Computed values

strained cells' stresses (r2SCAN+rVV10) predicts that Zn2GeAs2I2 [P-4m2, no. 115] (temperature: 600, bands: hse06, carriers: electrons, doping: 19) has a longitudinal elastic constant cl (input to AMSET) of 53 GPa. strained cells' stresses (r2SCAN+rVV10) gives Bi2PbTe4 [R-3m, no. 166] (temperature: 600, bands: hse06, carriers: holes, doping: 19) a longitudinal elastic constant cl (input to AMSET) of 52 GPa. strained cells' stresses (r2SCAN+rVV10) predicts that cinnabar HgTe [P3121, no. 152] (temperature: 300, bands: hse06, carriers: holes, doping: 19) has a longitudinal elastic constant cl (input to AMSET) of 45 GPa. strained cells' stresses (r2SCAN+U) predicts that AuCuO2 [P21/c, no. 14] (temperature: 600, bands: hse06, carriers: holes, doping: 19) has a longitudinal elastic constant cl (input to AMSET) of 105 GPa.